Compound & Space group & System & Method & Remark & EA [eV] \\
\hline
Sn$_4$AuRb$_3$ & Pmmn, #59 & (100)-oriented surface, 14.1 Å film & HSE06 hybrid DFT & - & 2.41 \\
Zr$_3$S$_2$Se$_4$ & - & neutral S antisite on the Se site ($\mathrm{S_{Se}}$) (site 2 of 2) in a sheet, 27-atom cell & r2SCAN meta-GGA & - & 5.14 \\
Ga5P2As2Sb & C2 & (100) surface, 13.4 Å film & HSE06 hybrid DFT & - & 3.55 \\
BiCuBaSe$_3$ & P2$_1$/m, #11 & (010)-oriented surface, 10.4 Å film & r2SCAN meta-GGA & - & 3.21 \\
InLaOSe$_2$ & Aem2, #39 & (110)-oriented surface, 5.3 Å film & HISS & - & 3.04 \\
NiS$_2$ & - & atomically thin sheet & HSE06 hybrid DFT & - & 3.79 \\
Sn$_2$MnO$_2$Cl$_2$ & C2/m, #12 & atomically thin sheet, 2 layers & DFT-LDA & not the ground state & 4.18 \\
VCaAs$_2$O$_8$ & C2/m, #12 & (100)-oriented surface, 8.0 Å film & HSEsol & - & 6.13 \\
Cd$_3$MgS$_2$Te$_2$ & Cm, #8 & (010)-oriented surface, 4.3 Å film & HSE06 hybrid DFT & - & 3.14 \\
K3LaF6 & C2/m & (010) surface, 6.7 Å film & DFT (PBEsol) & - & 1.58 \\
KCrOsO6 & P312 & (11-20) surface, 10.2 Å film & HSE06 hybrid DFT & not the ground state; doubtful: this k-mesh is coarse for a metal & 5.85 \\
ordered GaTe$_{0.25}$Se$_{0.25}$S$_{0.5}$ & Pm, monoclinic & 2D slab, 1 layer thick & DFT-LDA & doubtful & 4.14 \\